{"formula": "initially bare GaAs(110), after adsorbing 17.7 O per nm²", "case": "removal of one surface atom as Ga(g), 1.35 nm² cell", "xc": "RPBE//r2SCAN+rVV10", "remark": "not checked against measurements; a rebuilt layer, which a real surface needn't reach; an upper bound", "minimum removal energy over the sites sampled, any ligands coming from the surface [eV]": 5.61}
{"formula": "O vacancy near the interface of SiO₂ on relaxed Si₀.₂₅Ge₀.₇₅(001)", "case": "z = 1.5 Å into a-SiO₂ (z = 0 at interface 1), bonding neighbors: 2 Si", "xc": "HSE", "remark": "one site in one model", "integrated spin density in charge state +1 [μB]": 1, "shortest Si···Si separation across the vacancy, charge state +1 [Å]": 3.91, "maximum Hirshfeld spin moment on a single atom (Si), charge state +1 [μB]": 0.55}
{"formula": "monoclinic ZrO2", "sg": "P21/c", "case": "Ca on Zr's site next to F on O's site, charge -1, on the O site with 3 Zr at 2.05 to 2.16 Å", "xc": "r²SCAN", "Bader effective charge of an individual O atom at a distance of 3.1 Å from the defect center [e]": -1.31, "Bader effective charge of an individual O atom at a distance of 3.3 Å from the defect center [e]": -1.36, "average partial charge from Bader analysis of 2 oxygen atoms 3.4 Å away from the defect center [e]": -1.35, "Bader effective charge of an individual Zr atom at a distance of 3.5 Å from the defect center [e]": 2.64, "mean Bader charge on the 2 O atoms in the lower-valued of 2 groups at 3.6 Å from the defect centre [e]": -1.33, "q_Bader(O) for one atom 3.6 Å from the defect center (higher of 2 distinct values at this distance) [e]": -1.30}
{"formula": "amorphous In-Ga-Zn oxide (In:Ga:Zn = 3:1:1)", "case": "O atom (bonded to 4 In; 3.84 Å from the defect) at an O vacancy (charge 0; the missing O was bonded to 3 In and 1 Zn; nearest metals In at 1.8 Å, In at 2.1 Å, Zn at 2.4 Å, In at 2.4 Å and Ga at 2.9 Å)", "xc": "r²SCAN", "remark": "such values missed their lab check; a learned potential made the glass; the sign means little, as η is near 1", "oxygen-17 quadrupolar coupling C_Q [MHz]": 1.73, "quadrupolar asymmetry parameter η_Q": 0.94}
{"formula": "luzonite-type Ga₃AlAs₄", "case": "Bi substitutional on Al, ordered phase of the alloy", "xc": "DD-RSH-CAM", "zero-phonon energy for hole capture at a centre of charge 0 [eV]": 1.01, "E_rel (h⁺ capture at q = 0) [eV]": 0.11, "emission peak energy for radiative hole capture in charge state 0 [eV]": 0.90, "spectral width of the emission at T = 300 K (h⁺ capture, initial q = 0) [eV]": 0.18}
{"formula": "SnF4(001)", "case": "reaction Sn(OCH3)2* + 2 F* → Sn vacancy + SnF2(OCH3)2(g) at a top Sn atom (originally bonded to 6 F), 1.65 nm² cell", "xc": "rev-vdW-DF2//r2SCAN+rVV10", "remark": "not checked against measurements", "E_des(etch product) [eV]": 3.63}
{"formula": "clean β-Si₃N₄(0001) surface", "case": "B atom (in BF2; bonded to 2 F, and to N of the surface) of reacted BF3 (split into BF2 (on N and Si) and F (on Si)), at a coverage of 0.67/nm²", "xc": "r2SCAN ΔSCF on r2SCAN+rVV10 geometries", "remark": "not checked against measurements; the surface is metastable, as it has a lower form; other products may be lower", "B 1s binding-energy shift excluding final-state relaxation, relative to B coordinated to 3 F in gaseous BF₃ [eV]": 0.40}
{"formula": "the gas-phase ligand exchange AlH(CH3CH(CH3)O)(CH3) + AlH3 → AlH2(CH3CH(CH3)O) + AlH2(CH3)", "xc": "ωB97X-D3(BJ)", "new Al–H bond length in the first product [Å]": 1.58, "MBO of the newly formed Al–H bond in product 1": 0.96, "partial atomic charge (Hirshfeld) on Al in product 1 [e]": 0.55, "length of the newly formed Al–C bond in the second product [Å]": 1.95, "Mayer bond order of the second product's new aluminum–carbon bond": 1.07, "Hirshfeld (stockholder) charge on the second product's Al atom [e]": 0.52}